First-principles data

* Si(111), with one CH3 on each top Si atom, etch step (*Si)3Si(CH3) + H2O(g) + H2O(g) → (*Si)2Si(CH3)(OH) + *SiH + H2O(g) (H2O breaking the Si-Si back bond, with a second H2O as the proton's relay), 1.15 nm² cell: r2SCAN+rVV10 (remark: this method missed its lab check on barriers; a higher saddle may lie on the way; the saddle covers only a later part of the step; the saddle covers only part of the step) activation energy of the reverse reaction starting from the adsorbed products 2.56 eV
* molybdenum (Mo) [Im-3m], randomly located hydrogen interstitial defects (H_i), 6.0 per 100 lattice sites: r2SCAN on PBEsol geometries density of states at the Fermi level 0.54 states/(eV atom)